[r2SCAN] Sc2Sn3Y3 [P63/mcm], Mössbauer hyperfine parameters of 119Sn: δ(Sn) relative to CaSnO3 or SnO2 = 1.78 mm/s, quadrupole splitting ΔEQ of Sn = -0.97 mm/s, electric field gradient (EFG) Vzz at tin nuclei = 11.1 ×10²¹ V/m², EFG asymmetry parameter η at the Sn site = 0.55
[r2SCAN] F8KNa2Sn [P2/m], Mössbauer hyperfine parameters of 119Sn: δ(Sn) relative to CaSnO3 or SnO2 = -0.30 mm/s, quadrupole splitting ΔEQ of Sn = -0.27 mm/s, electric field gradient (EFG) Vzz at tin nuclei = 2.93 ×10²¹ V/m², EFG asymmetry parameter η at the Sn site = 0.84
[r²SCAN+rVV10] Sb3SnZn2 [Cc], Mössbauer hyperfine parameters of 119Sn: δ(Sn) relative to CaSnO3 or SnO2 = 2.00 mm/s, quadrupole splitting ΔEQ of Sn = 0.29 mm/s, electric field gradient (EFG) Vzz at tin nuclei = -3.02 ×10²¹ V/m², EFG asymmetry parameter η at the Sn site = 0.95
[r²SCAN+rVV10] NaBiSnS3 [P21/m], 119Sn Mössbauer spectrum: δ(Sn) relative to CaSnO3 or SnO2 = 3.17 mm/s, quadrupole splitting ΔEQ of Sn = 1.16 mm/s, electric field gradient (EFG) Vzz at tin nuclei = -13.7 ×10²¹ V/m², EFG asymmetry parameter η at the Sn site = 0.37
[r2SCAN] Pt3Sc2Sn [P-3m1], Mössbauer hyperfine parameters of 119Sn: δ(Sn) relative to CaSnO3 or SnO2 = 1.53 mm/s, quadrupole splitting ΔEQ of Sn = 0.05 mm/s, electric field gradient (EFG) Vzz at tin nuclei = -0.61 ×10²¹ V/m², EFG asymmetry parameter η at the Sn site = 0.00
[r2SCAN] CuSn4Ti [P4/mcc], Mössbauer hyperfine parameters of 119Sn: δ(Sn) relative to CaSnO3 or SnO2 = 2.36 mm/s, quadrupole splitting ΔEQ of Sn = 1.49 mm/s, electric field gradient (EFG) Vzz at tin nuclei = -17.7 ×10²¹ V/m², EFG asymmetry parameter η at the Sn site = 0.28
[r2SCAN] Au4Ba2Ga3Sn [P-4m2], Mössbauer hyperfine parameters of 119Sn: δ(Sn) relative to CaSnO3 or SnO2 = 2.06 mm/s, quadrupole splitting ΔEQ of Sn = 0.98 mm/s, electric field gradient (EFG) Vzz at tin nuclei = -11.8 ×10²¹ V/m², EFG asymmetry parameter η at the Sn site = 0.00
[r²SCAN+rVV10] Pd2SnTe3 [P-3m1], 119Sn Mössbauer spectrum: δ(Sn) relative to CaSnO3 or SnO2 = 2.83 mm/s, quadrupole splitting ΔEQ of Sn = 0.12 mm/s, electric field gradient (EFG) Vzz at tin nuclei = -1.43 ×10²¹ V/m², EFG asymmetry parameter η at the Sn site = 0.00